{"compound": "In3P2As", "space_group": "P3m1", "method": "DFT (PBE)", "bulk modulus [GPa]": 52}
{"compound": "TiZrSn2O6", "space_group": "#160", "method": "MACE-MPA-0 (machine-learned potential)", "bulk modulus [GPa]": 97}
{"compound": "zinc-blende GaP", "method": "vdW-DF-cx", "bulk modulus [GPa]": 83, "experiment": "bulk modulus = 88.7 GPa (zincblende)"}
{"compound": "ordered Sn0.4Si0.6C", "space_group": "#156", "method": "PET-OMat-S (machine-learned potential)", "bulk modulus [GPa]": 163}